La2Co3 (space group Cmce), (110) facet, thickness t = 4.3 Å
functional: PBEsol
surface energy per unit area: 1.0 J/m²

Ta2Se (space group P4/nmm), (100) facet, thickness t = 6.7 Å
functional: PBEsol
surface energy per unit area: 2.1 J/m²

NiCuIn (space group P3m1), (11-20) surface, 8.7 Å film
functional: LDA
remark: doubtful: it includes the strain energy of another functional's geometry
surface energy per unit area: 1.4 J/m²

Cu2InAlO4 (space group C2/m), (010) facet, thickness t = 4.6 Å
functional: PBE
surface energy per unit area: 0.9 J/m²

ScTaO4 (scandium tantalate) (space group P-1), (010) facet, thickness t = 10.2 Å
functional: revTPSS
remark: doubtful: it includes the strain energy of another functional's geometry
surface energy per unit area: 1.9 J/m²

CdHgSe2 (space group P3m1), (11-20) facet, thickness t = 4.4 Å
functional: LDA
remark: doubtful: it includes the strain energy of another functional's geometry
surface energy per unit area: 0.3 J/m²

MoN (molybdenum mononitride) (space group P6_3/mmc), (11-20) facet, thickness t = 4.3 Å
functional: PET-OMat-S (machine-learned potential)
surface energy per unit area: 2.1 J/m²

CaC2-type barium peroxide, (001) facet, thickness t = 13.7 Å
functional: r2SCAN
surface energy per unit area: 0.3 J/m²

wurtzite magnesium telluride (space group P6_3mc), (10-10) facet, thickness t = 7.9 Å
functional: PBE+D3(BJ)
surface energy per unit area: 0.5 J/m²

Au (gold), (110) facet, thickness t = 17.2 Å
functional: r2SCAN
surface energy per unit area: 1.1 J/m²
expt.: Au (Fm-3m): mean surface energy 1.37 J/m² (in ultra high vacuum or helium)

Sb2BiBrI2 (space group P2_1), (100) facet, thickness t = 8.7 Å
functional: PBE
surface energy per unit area: 0.0 J/m²

WMoN2 (space group P3m1), (11-20) facet, thickness t = 8.8 Å
functional: PBE
surface energy per unit area: 1.2 J/m²

Ga2AlAsSb2 (space group Imm2), (100) facet, thickness t = 8.5 Å
functional: revPBE
surface energy per unit area: 0.4 J/m²

hcp lead (space group P6_3/mmc), (0001) facet, thickness t = 14.6 Å
functional: optB88-vdW
surface energy per unit area: 0.5 J/m²
expt.: Pb (Fm-3m): mean surface energy 0.61 J/m²

Sb4SeTe5 (space group C2/m), (010) facet, thickness t = 8.5 Å
functional: PBE+D3(BJ)
remark: doubtful: it includes the strain energy of another functional's geometry
surface energy per unit area: 0.7 J/m²

alpha-copper indium diselenide, (110) facet, thickness t = 4.1 Å
functional: PBE
remark: doubtful: it includes the strain energy of another functional's geometry
surface energy per unit area: 0.3 J/m²

ZrTiO4 (zirconium titanate) (space group Pmn2_1), (100) facet, thickness t = 3.9 Å
functional: PBEsol
surface energy per unit area: 0.4 J/m²

Cs3BrI2 (space group Cmmm), (100) facet, thickness t = 9.4 Å
functional: MACE-MPA-0+D3(BJ) (machine-learned potential)
surface energy per unit area: 0.2 J/m²

GaAl4As5 (space group I-4), (100) facet, thickness t = 13.5 Å
functional: PBEsol
surface energy per unit area: 1.3 J/m²

MgNi2Ga (space group Fm-3m), (110) surface, 8.3 Å film
functional: r²SCAN+rVV10
remark: doubtful: it includes the strain energy of another functional's geometry
surface energy per unit area: 1.5 J/m²

baddeleyite-type TaNO, (001) facet, thickness t = 7.6 Å
functional: LDA
surface energy per unit area: 2.1 J/m²

rutile HfO2 (space group P42/mnm), (001) surface, 6.4 Å film
functional: MACE-MPA-0 (machine-learned potential)
surface energy per unit area: 1.5 J/m²

InAlS3 (space group R3c), (11-20) facet, thickness t = 6.4 Å
functional: PET-OMat-S (machine-learned potential)
surface energy per unit area: 0.4 J/m²

antifluorite sodium selenide, (110) facet, thickness t = 19.3 Å
functional: MS2
remark: doubtful: it includes the strain energy of another functional's geometry
surface energy per unit area: 0.4 J/m²